Crystal; Case; Method; Remark; Result
missing O atom near the interface of a SiO2 film on Si(110); site in the amorphous SiO2 film, 3.4 Å off interface 2, CN = 2 (Si); HISS; "one site in one model; its rebonding leaves an atom further out short of a bond; the same calculation in HSE06 missed its lab check"; ε(+2/0) − E_VBM, Si 0.00 eV
Si vacancy near the Si3N4/Si(001) interface; Si side of interface 1, 3.8 Å in, site bound to 4 Si; HSE; "one site in one model; the defect moves or rebonds away from this site; includes a wider rearrangement of the stack; the carrier is trapped on other atoms nearby; its rebonding leaves an atom further out short of a bond; not converged with the cell's size; this method missed its lab check"; "ε(0/-1) − E_VBM, Si 0.71 eV; thermodynamic transition level (0/-1), energy below the conduction band minimum of Si 0.41 eV; E(0/-1) − EV, with EV of amorphous Si3N4 2.25 eV; depth of the (0/-1) defect level below the conduction band edge of amorphous Si3N4 2.20 eV"
V_Si near the interface of HfO2/SiO2 on Si(110); 2.7 Å into the Si from interface 4, the lower (110) face of Si against SiO2, at a site bonded to 4 Si; r²SCAN; "one site in one model; a nearby site is lower; a lower state of another sort isn't counted; not converged with the cell's size; the same calculation in HSE06 missed its lab check"; ε(+1/0) − E_VBM, Si 0.03 eV
an O vacancy with added 2 H near the interface of Si4O5N2 on Si(001); 0.6 Å into the amorphous Si4O5N2 from interface 1; r²SCAN; "one site in one model; one charge is only metastable; the same calculation in HSE06 missed its lab check"; "ε(+2/+1) − E_VBM, Si -0.56 eV; ε(+2/0) − E_VBM, Si -1.41 eV; ε(+1/0) − E_VBM, Si -2.25 eV"